compound & symmetry & functional & remark & result \\
\hline
C27H29NO6S & P1 & r²SCAN+rVV10 & - & rigidity modulus 5.0 GPa; E 13.3 GPa; Poisson's ratio 0.33; density ρ 1.43 g cm⁻³; bulk modulus of elasticity 12.5 GPa; A_U 0.93 \\
Ca6MgPd2 & Immm & r2SCAN meta-GGA & - & plasma frequency 2.70 eV; rms electron group velocity at E_F 3.62 ×10⁵ m/s; product of resistivity and mean free path 26.4 ×10⁻¹⁶ Ω m²; smallest principal plasma frequency 2.43 eV; maximum plasma frequency 2.85 eV; ρλ product along the best axis 24.4 ×10⁻¹⁶ Ω m² \\
CaVMoO6 & Cc & r²SCAN+U & - & V 3d PDOS per atom integrated over occupied states 2.9; vanadium 3d band centre (filled states only, valence band top at zero) -3.69 eV; Mo 4d PDOS per atom integrated over occupied states 3.3; molybdenum 4d band centre (filled states only, valence band top at zero) -5.91 eV; O 2p PDOS per atom integrated over occupied states 4.9; oxygen 2p band centre (filled states only, valence band top at zero) -3.92 eV \\
Ba2Ag4Ga3Al & P-4m2 & r2SCAN meta-GGA & - & N(E_F) 0.59 per eV per atom \\
LiPdPt6 & Fm-3m & r2SCAN meta-GGA & - & ε_2^inter(3 eV) 10; ε_2^inter(5 eV) 4.7 \\
Ta4MoC4 & I4/m & r2SCAN meta-GGA & metallic, and in good metals electrons carry most of the heat & B/G ratio 1.49; speed of sound (longitudinal) 6.41 km/s; transverse sound velocity 3.81 km/s; Debye sound velocity v_D 4.22 km/s; Debye temperature θ_D 550 K; κ_ph,min 1.5 W m⁻¹ K⁻¹ \\
Rh4PdAl5 & P4/mmm & r2SCAN meta-GGA & - & formation enthalpy -1.10 eV per atom \\
V3Mo2Cr2 & C2/m & r2SCAN meta-GGA & - & plasma frequency 3.97 eV; rms electron group velocity at E_F 3.30 ×10⁵ m/s; product of resistivity and mean free path 11.7 ×10⁻¹⁶ Ω m²; smallest principal plasma frequency 3.14 eV; maximum plasma frequency 4.92 eV; ρλ product along the best axis 8.25 ×10⁻¹⁶ Ω m² \\
C10H10Cu3N4O12 & P2_1/c & HSE06 hybrid DFT & - & theoretical minimum direct band gap 3.62 eV \\
CsSrBr2Cl & P4/mbm & r²SCAN+rVV10 shifted to the HSE06 gap & - & long-wavelength refractive index 1.66; electronic dielectric constant 2.76; 589 nm refractive index 1.68; static electronic birefringence 0.004; optical birefringence at 589 nm 0.006; Abbe value 39 \\
SrCaPb2Cl8 & P2/m & r²SCAN+rVV10 & - & mean net atomic charge of Sr from Bader analysis 1.64 e; mean net atomic charge of Ca from Bader analysis 1.61 e; mean net atomic charge of Pb from Bader analysis 1.36 e; mean net atomic charge of Cl from Bader analysis -0.75 e \\
CaAu2S2 & I4_1/amd & HSE06 hybrid DFT & - & theoretical minimum direct band gap 2.08 eV; theoretical E_gap with SO coupling 1.80 eV; theoretical min. direct gap (incl. SOC) 1.80 eV \\